DFT results

According to r2SCAN+rVV10//rev-vdW-DF2, the reaction Ru(Me-amd)2(CO)2* + H* → Ru(Me-amd)(CO)2* + HMe-amd* on Ru(10-15) (HMe-amd: N,N'-dimethylacetamidine, Me-amd: N,N'-dimethylacetamidinate) (remark: this method puts whole depositions too far uphill) has a reaction energy (each species adsorbed separately) of -1.14 eV. According to optB88-vdW//r2SCAN+rVV10, the reaction SiMe3(NMe2) → SiMe3* + NMe2* (opening one of the surface's Si-O bonds; SiMe3(NMe2) = (dimethylamino)trimethylsilane) on amorphous SiO2 with 4.1 Si-CH3 groups/nm² (supercell area of 1.45 nm²) (remark: r2SCAN+rVV10 missed its lab check on barriers; a higher saddle may lie on the way; an unconfirmed saddle; may include the release of crowding strain; one patch of a glass that a learned potential made; the slab may have a lower form) has an activation barrier (from the adsorbed state) of 1.54 eV and a transition-state energy (relative to the separated reactants) of 0.68 eV. At the rev-vdW-DF2 level, adsorbed Ni(PF3)4 on Si-terminated NiSi2(111) shows a zero-point energy change on adsorption of 0.01 eV, a net Bader charge on the adsorbate of -0.10 e, a work function change on adsorption (one adsorbate per 1.54 nm²) of -0.03 eV and a highest harmonic wavenumber of the adsorbate of 895 cm-1. According to r2SCAN+rVV10 + harmonic transition-state theory on rescaled rev-vdW-DF2 geometries and vibrations, inward diffusion of H at the Al/Ir-terminated IrAl(110) surface (the most weakly bound atom of an adsorbed layer of 9.8 H atoms/nm² (5 per cell), with the others left on the surface, from its most stable site on the surface to that up to 2.15 Å deep, no tunneling) (remark: not checked against measurements; the saddle leads to a state with another adatom moved) has a log10 of the rate constant in s⁻¹ (200 °C) of -2.5, a log10 of the rate constant in s⁻¹ (300 °C) of 0.2 and a log10 of the rate constant in s⁻¹ (400 °C) of 2.1. At the HSE06 on r2SCAN geometries level, hexagonal GaN (P63mc) with Ge substituting for 2.78% of the Ga atoms (1.2×10²¹ cm⁻³) (regularly spaced neutral dopants, constrained to the pristine r2SCAN cell, no SO coupling) (remark: not checked against measurements) shows a Fermi level above the conduction band edge of 1.359 eV. According to DD-r2SCAN, P on O's site in α-Al2O3 (space group R-3c) (net spin 1 μB at charge +2 and 0 μB at charge +1, in a metastable form at charge +1) (remark: one charge is never the lowest (negative U)) has a mass-weighted displacement ΔQ between the charge states (+2/+1) of 2.29 amu^½ Å and a largest displacement of an atom between the charge states (+2/+1) of 0.24 Å. According to B2GP-PLYP-D3(BJ)//ωB97X-D3(BJ), the gas-phase dissociative electron attachment e⁻ + Ga(OMe)3 → Ga(OMe)2⁻ + OCH3 (remark: not checked against measurements) has a thermochemical threshold energy at 0 K of 1.62 eV. At the r2SCAN molecular dynamics level, one impact of a neutral 25 eV Ar atom on bare W(110) (incident along the normal, on a line that passes 1.57 Å from W at the top and 1.69 Å from W at the top, slab at 0 K, depths below the host's highest atom, negative above it) (remark: one trajectory, not a mean) shows a gain in potential energy (at 1.2 fs) of -0.03 eV, a gain in potential energy (at 7.1 fs) of 0.05 eV, a gain in potential energy (at 13 fs) of 0.47 eV, a gain in potential energy (at 19.1 fs) of 1.82 eV, a gain in potential energy (at 25.4 fs) of 5.57 eV and a gain in potential energy (at 33 fs) of 15.64 eV. According to r2SCAN+rVV10, the reaction Si-H + H2O → Si-OH + H2 of one molecule with one Si-H bond in hydrogenated amorphous silicon carbide (SiC:H) with 42% H (modelled as Si40C44H60) (at one 1.49 Å bond picked for a low transition state, with the attacked Si bonded to H at 1.49, C at 1.85, C at 1.93 and C at 1.97 Å, and the leaving H to 1 Si, with the molecule beside it, before it reacts) (remark: the glass is a bond-switching model) has a distance from the attacked Si to the leaving H of 1.50 Å, a distance from the attacked Si to the molecule's O of 3.19 Å, a distance from the molecule's O to the transferred H of 0.97 Å and a distance from the leaving H to the transferred H of 3.00 Å. At the r2SCAN+rVV10 level, regular Si-Si bonding site near the interface of Si(001) with SiO2 (0.2 Å into the amorphous SiO2 from interface 2, total charge 0, reaction: Si-Si + HF → Si-F + H-Si) (remark: one path at one site in one model; not checked against measurements) shows a forward barrier of 0.86 eV, a reverse barrier of 2.11 eV and a reaction energy (final less initial state) of -1.26 eV. According to HSE06 on r2SCAN+rVV10 geometries, antipolar orthorhombic (Pbca) ZrO2 with Ge on 6.25% of the cation sites, with the dopants filling adjacent cation planes in turn, normal to the polar phase's c axis (Zr30Ge2O64 supercell, zero stress) (remark: not checked against measurements) has a highest filled level relative to the polar Pca21 phase's (aligned at the anions) of 0.05 eV and a lowest empty level relative to the polar Pca21 phase's (aligned at the anions) of -0.47 eV. At the rev-vdW-DF2 level, the reaction SiCl2I* → SiClI* + Cl* on Si-terminated TaSi2(10-12) (remark: not checked against measurements) shows a reaction energy (each species adsorbed separately) of -0.14 eV. According to HISS, O vacancy in the vicinity of the a-InGaZnO4/a-SiO2 interface (2.2 Å from interface 2 in a-InGaZnO4, coordinated by 1 Ga and 2 Zn, EF at the a-InGaZnO4 VBM, chemical potential referenced to O2 molecules) (remark: one site in one model; not checked against measurements) has a formation energy (charge +1) of 1.39 eV and a formation energy (charge 0) of 4.12 eV. According to DFT-r2SCAN, an O atom (bonded to 1 In, 1 Ga and 2 Zn; 3.00 Å from the defect) at interstitial H (charge -1; as H on metal; nearest metals Zn at 1.7 Å, Zn at 1.7 Å, Zn at 2.9 Å, Ga at 3.0 Å and Zn at 3.3 Å) in amorphous In-Ga-Zn oxide (In:Ga:Zn = 1:3:6) (remark: not checked against measurements; a learned potential made the glass; usually not the lowest form at this charge; includes a lasting rearrangement of the glass; without the cell's charged background, about 0.2 eV higher per unit of positive charge; with the core hole its sign may differ) has an initial-state O 1s binding-energy shift (relative to its element's mean in the defect-free film) of 0.50 eV and an initial-state O 1s binding-energy shift (relative to the same atom without the defect) of 0.18 eV. At the HSE06 on r2SCAN geometries level, an O atom (bonded to 2 In and 1 Ga; 2.46 Å from the defect) at interstitial H (charge -1; as H on metal; nearest metals In at 1.8 Å, In at 2.0 Å, Ga at 2.4 Å, In at 2.9 Å and In at 3.5 Å) in a-In-Ga-O (cation ratio In:Ga = 3:1) (remark: such values missed their lab check; a learned potential made the glass; usually not the lowest form at this charge; includes a lasting rearrangement of the glass) shows a quadrupole coupling C_Q of ¹⁷O of 5.28 MHz. At the rev-vdW-DF2//r2SCAN+rVV10 level, the reaction O-H* + AlCl3 → O-AlCl2* + HCl (first ligand exchange) on amorphous HfO2 surface with an OH density of 6.7 nm⁻² (surface supercell of 1.19 nm²) (remark: r2SCAN+rVV10 missed its lab check on barriers; a higher saddle may lie on the way; one patch of a glass that a learned potential made) shows a transition-state energy (relative to the separated reactants) of -1.61 eV and a reverse barrier (from an intermediate) of 0.52 eV.